{"compound": "gas-phase protolysis WH2Cp2 + CH3CH2OH → WH2(CH3CH2O)Cp + CpH", "method": "ωB97X-D3(BJ)", "W-C distance (reacting bond in the first reactant) [Å]": 2.22, "W-C Mayer bond order (reacting bond in the first reactant)": 2.46, "Hirshfeld charge on the W in the first reactant [e]": 0.17, "H-O distance (reacting bond in the second reactant) [Å]": 0.96, "H-O Mayer bond order (reacting bond in the second reactant)": 0.98}
{"compound": "reaction of W(CH₃)₆ with CH₃OH to form W(CH₃O)(CH₃)₅ and CH₄ in the gas phase", "method": "ωB97X-D3(BJ)", "W-C distance (reacting bond in the first reactant) [Å]": 2.13, "W-C Mayer bond order (reacting bond in the first reactant)": 1.09, "Hirshfeld charge on the W in the first reactant [e]": 0.64, "H-O distance (reacting bond in the second reactant) [Å]": 0.96, "H-O Mayer bond order (reacting bond in the second reactant)": 0.98}